Ti5VSn2O2 (Amm2, orthorhombic)
functional: rMS-RPBEl
density of states within about 0.2 eV of the Fermi energy: 0.647 states/eV per atom

SrPd5 (F-43m, cubic)
functional: HSE
density of states within about 0.2 eV of the Fermi energy: 0.607 states/eV per atom
Voigt–Reuss–Hill shear modulus: 33.44 GPa
isotropic Young's modulus in the Voigt–Reuss–Hill (VRH) scheme: 91.02 GPa
stiffness matrix element C11: 144.9 GPa
stiffness matrix element C12: 91.12 GPa
stiffness matrix element C44: 38.70 GPa

URu3B2 (P6/mmm)
functional: PBEsol+SOC
density of states within about 0.2 eV of the Fermi energy: 0.726 states/eV per atom
highest spin moment of any atom: 1.102 Bohr magnetons
maximum absolute local orbital moment: 0.306 Bohr magnetons

MgHgPt3Si (R3m, rhombohedral)
functional: r2SCAN+D3(BJ)
density of states within about 0.2 eV of the Fermi energy: 0.172 states/eV per atom

AgInGa5 (P4/mmm, tetragonal), +2.4% (110) biaxial strain
functional: r²SCAN
density of states within about 0.2 eV of the Fermi energy: 0.343 states/eV per atom
mean in-plane stress σ∥ (positive = tensile): 0.484 GPa

Ti3Rh2Cu (P-3m1, trigonal)
functional: MVS
density of states within about 0.2 eV of the Fermi energy: 1.021 states/eV per atom

Hf5RhCo4 (P4/mmm, tetragonal)
functional: SCAN
density of states within about 0.2 eV of the Fermi energy: 1.007 states/eV per atom

HfFe2 (Fd-3m, cubic), up-up-down-down spin configuration
functional: DFT-LDA
density of states within about 0.2 eV of the Fermi energy: 1.492 states/eV per atom
highest spin moment of any atom: 0.504 Bohr magnetons
energy difference E − E(ferromagnetic start): 52.30 meV per Fe atom

HfMo7 (P4/mmm, tetragonal)
functional: SCAN
density of states within about 0.2 eV of the Fermi energy: 0.499 states/eV per atom

Zr6RuIn2 (P-62m)
functional: OFR2
density of states within about 0.2 eV of the Fermi energy: 1.137 states/eV per atom

SrAgIn (P-62m, hexagonal)
functional: r²SCAN
density of states within about 0.2 eV of the Fermi energy: 0.579 states/eV per atom
Voigt–Reuss–Hill shear modulus: 22.08 GPa
isotropic Young's modulus in the Voigt–Reuss–Hill (VRH) scheme: 56.56 GPa
stiffness matrix element C11: 67.30 GPa
stiffness matrix element C12: 26.89 GPa
stiffness matrix element C13: 32.52 GPa

Co5Ir (P4/mmm)
functional: DFT-LDA
density of states within about 0.2 eV of the Fermi energy: 1.356 states/eV per atom
spin polarization near the Fermi level: -30.91 %
highest spin moment of any atom: 1.597 Bohr magnetons
orbital magnetic moment μL of the most magnetic species: 0.069 Bohr magnetons

TiBrI2 (Ama2), +3% uniaxial strain along [010]
functional: r²SCAN
density of states within about 0.2 eV of the Fermi energy: 1.246 states/eV per atom
spin polarization near the Fermi level: 84.47 %
highest spin moment of any atom: 0.467 Bohr magnetons

In2NSb (P3m1)
functional: GGA-PBEsol
density of states within about 0.2 eV of the Fermi energy: 0.371 states/eV per atom

PtV2Te6 (C2/m, monoclinic)
functional: rev-vdW-DF2
density of states within about 0.2 eV of the Fermi energy: 0.709 states/eV per atom

Fr2Pt2Br3Cl3 (R-3m, rhombohedral)
functional: r²SCAN
remark: doubtful: a missing or small moment may come from starting with too little spin, or none
density of states within about 0.2 eV of the Fermi energy: 0.231 states/eV per atom

Ti2GaC (R3m, rhombohedral)
functional: SOGGA11
density of states within about 0.2 eV of the Fermi energy: 0.347 states/eV per atom
mean carrier speed at the Fermi energy: 4.206 10⁵ m/s

ZrNbMn4 (F-43m, cubic), up-up-down-down spin configuration
functional: r²SCAN
density of states within about 0.2 eV of the Fermi energy: 1.163 states/eV per atom
highest spin moment of any atom: 2.978 Bohr magnetons

Zr2Mo2CN3 (Imm2), +1% uniaxial strain along [010], other dimensions held
functional: SOGGA
density of states within about 0.2 eV of the Fermi energy: 0.444 states/eV per atom

Ti2FeAuCo2Al2 (P-4m2, tetragonal)
functional: WC
remark: not the ground state
density of states within about 0.2 eV of the Fermi energy: 0.570 states/eV per atom
spin polarization near the Fermi level: 14.21 %
highest spin moment of any atom: 1.035 Bohr magnetons

Zr6PdSe2 (P-62m, hexagonal)
functional: DFT-LDA
density of states within about 0.2 eV of the Fermi energy: 0.608 states/eV per atom

SrCd3Al2 (P6/mmm, hexagonal), in the SrAg3Al2 lattice
functional: MS-PBEl
density of states within about 0.2 eV of the Fermi energy: 0.289 states/eV per atom

V3Pd2Pt (P4/mmm, tetragonal), uniaxial [110] strain of +0.8%
functional: TPSS
density of states within about 0.2 eV of the Fermi energy: 0.872 states/eV per atom

Ti2CoNiSi4 (Pm)
functional: GGA-PBEsol
density of states within about 0.2 eV of the Fermi energy: 0.415 states/eV per atom

CaCrMnP2 (I-4m2)
functional: GGA-PBEsol
density of states within about 0.2 eV of the Fermi energy: 0.576 states/eV per atom
spin polarization near the Fermi level: -1.70 %
highest spin moment of any atom: 1.615 Bohr magnetons

Ta7W (C2/m, monoclinic)
functional: r²SCAN
density of states within about 0.2 eV of the Fermi energy: 1.079 states/eV per atom

Pd2AuSn (P4/mmm, tetragonal)
functional: TM
density of states within about 0.2 eV of the Fermi energy: 0.609 states/eV per atom
mean carrier speed at the Fermi energy: 4.629 10⁵ m/s

Y2Nb3FeGe4 (C222)
functional: GGA-PBEsol
density of states within about 0.2 eV of the Fermi energy: 0.533 states/eV per atom
spin polarization near the Fermi level: 27.19 %
highest spin moment of any atom: 2.148 Bohr magnetons

Sn3S2Te4 (P3m1, trigonal), +4.5% [11-20] uniaxial strain, lateral dimensions fixed
functional: vdW-DF-C09
density of states within about 0.2 eV of the Fermi energy: 0.354 states/eV per atom

bismuth oxytelluride (I4/mmm, tetragonal), +1% [110] uniaxial strain, lateral dimensions fixed
functional: MS2
density of states within about 0.2 eV of the Fermi energy: 0.058 states/eV per atom

WSn4C5 (P3m1, trigonal)
functional: DFT-LDA
density of states within about 0.2 eV of the Fermi energy: 0.234 states/eV per atom

Zr3ReAl3Si2 (P-62m, hexagonal), +3% [0001] uniaxial strain, lateral dimensions fixed
functional: vdW-DF3-opt2
density of states within about 0.2 eV of the Fermi energy: 0.564 states/eV per atom